Computed values

compound & space group & functional & result \\
\hline
In$_2$AuIrMg$_2$Li$_2$ & P-4m2, tetragonal & r²SCAN & field gradient Vzz (Mg) -0.93 ×10²¹ V/m²; field gradient's asymmetry (Mg) 0.71; quadrupole coupling size (Mg) 4.49 MHz; highest NQR line (Mg) 1.25 MHz; field gradient Vzz (In) -8.11 ×10²¹ V/m²; field gradient's asymmetry (In) 0.69 \\
Pd$_3$Yb & Pm-3m, cubic & r²SCAN & permittivity at 633 nm (ε1) 5.4; permittivity at 633 nm (ε2) 11 \\
C$_{13}$H$_{14}$F$_2$N$_6$O$_2$ & P-1, triclinic & r²SCAN + spin-orbit coupling & valence spin splitting 0.00 meV; valence spin splitting coefficient α 0.00 eV Å; conduction spin splitting 0.00 meV; conduction spin splitting coefficient α 0.00 eV Å \\
Ti5IrPd4 & P4/mmm & r²SCAN & bulk modulus 176 GPa \\
Ru$_2$LaSbN & Cmcm, orthorhombic & r²SCAN & field gradient Vzz (N) -3.21 ×10²¹ V/m²; field gradient's asymmetry (N) 0.55; quadrupole coupling size (N) 1.58 MHz; highest NQR line (N) 1.41 MHz \\
AuNi$_2$Ca$_2$ & Immm, orthorhombic & r²SCAN & absorption of a small sphere in water (400 to 700 nm) 18 μm²/μm³; absorption of a small sphere in water (700 to 1350 nm) 6.8 μm²/μm³ \\
Al$_8$LaBa$_3$ & R3m, rhombohedral & r²SCAN & resistivity times mean free path along worst axis 23.9 ×10⁻¹⁶ Ω m² \\
Rh$_5$Ca$_2$Si$_4$ & Fmmm, orthorhombic & r²SCAN & plasma frequency 4.20 eV; rms Fermi velocity 5.04 ×10⁵ m/s; resistivity times mean free path 15.5 ×10⁻¹⁶ Ω m²; lowest plasma frequency 2.39 eV; highest plasma frequency 6.15 eV; resistivity times mean free path along best axis 8.09 ×10⁻¹⁶ Ω m² \\
InPd$_2$Ti$_2$ & P4$_2$/mnm, tetragonal & r²SCAN & electrons per atom (filled shells, Ti 3d) 2.8; band centre from the Fermi level (filled shells, Ti 3d) -1.88 eV; electrons per atom (filled shells, Pd 4d) 9.2; band centre from the Fermi level (filled shells, Pd 4d) -3.96 eV; electrons per atom (filled shells, In 5s) 1.2; band centre from the Fermi level (filled shells, In 5s) -6.04 eV \\
HgAg$_2$SiSe$_4$ & I-42m, tetragonal & r²SCAN+rVV10 & mean Bader charge (Ag) 0.33 e; mean Bader charge (Hg) 0.46 e; mean Bader charge (Si) 2.18 e; mean Bader charge (Se) -0.83 e \\
BeFr$_3$H$_5$ & I4/mcm, tetragonal & r²SCAN & hole mass (in the ab plane) 0.77 m_e; hole mass (along c) 0.50 m_e \\
Fr2RbH3 & I4/mmm & r²SCAN+rVV10 & mean electron effective mass 0.45 m_e \\